Simulation summary

AMSET without the carriers' screening of phonons (r2SCAN's bands fitted to HSE06's, with spin-orbit coupling) predicts that As2Se3 (space group Pnma, No. 62) has a relative contribution of polar optical phonons to hole scattering in the pure crystal at 600 K of 88 %, a p-type power factor anisotropy at 600 K (AMSET, best-axis peak over worst-axis value at the same doping) of 41.6, a p-type PF_max (AMSET, best axis, 600 K) of 14.8 μW/(cm K²), a hole conductivity σ_p from AMSET (10¹⁹ holes/cm³, 600 K) of 5 S/cm and a hole drift mobility μ computed using AMSET at a carrier density of 10¹⁹ cm⁻³ and 600 K of 3 cm²/Vs.
AMSET without the carriers' screening of phonons (r2SCAN's bands fitted to HSE06's, with spin-orbit coupling) gives Bi2Sr4O (space group I4mm, No. 107) a relative contribution of polar optical phonons to hole scattering in the pure crystal at 600 K of 95 %, a p-type power factor anisotropy at 600 K (AMSET, best-axis peak over worst-axis value at the same doping) of 2.1, a p-type PF_max (AMSET, best axis, 600 K) of 6.6 μW/(cm K²), a hole conductivity σ_p from AMSET (10¹⁹ holes/cm³, 600 K) of 32 S/cm and a hole drift mobility μ computed using AMSET at a carrier density of 10¹⁹ cm⁻³ and 600 K of 20 cm²/Vs.
AMSET without the carriers' screening of phonons (r2SCAN's bands fitted to HSE06's, with spin-orbit coupling) predicts that cubic antiperovskite BiCa3N has a relative contribution of polar optical phonons to hole scattering in the pure crystal at 600 K of 99 %, a p-type power factor anisotropy at 600 K (AMSET, best-axis peak over worst-axis value at the same doping) of 1.0, a p-type PF_max (AMSET, best axis, 600 K) of 6.6 μW/(cm K²), a hole conductivity σ_p from AMSET (10¹⁹ holes/cm³, 600 K) of 132 S/cm and a hole drift mobility μ computed using AMSET at a carrier density of 10¹⁹ cm⁻³ and 600 K of 82 cm²/Vs.
AMSET without the carriers' screening of phonons (r2SCAN's bands fitted to HSE06's, with spin-orbit coupling) gives InI2 (space group Pnna) a relative contribution of polar optical phonons to hole scattering in the pure crystal at 600 K of 88 %, a p-type power factor anisotropy at 600 K (AMSET, best-axis peak over worst-axis value at the same doping) of 4.6, a p-type PF_max (AMSET, best axis, 600 K) of 0.9 μW/(cm K²), a hole conductivity σ_p from AMSET (10¹⁹ holes/cm³, 600 K) of 1 S/cm and a hole drift mobility μ computed using AMSET at a carrier density of 10¹⁹ cm⁻³ and 600 K of 0.0 cm²/Vs.